First-principles data

Crystal, Space group, Method, Remark, Conduction-band effective mass [m_0]
barium aluminate (BaAl2O4), "P2_1/m, #11", GGA-PBEsol, doubtful, 1.34
Hg3MgO2S2, "C2, #5", HSE, -, 0.11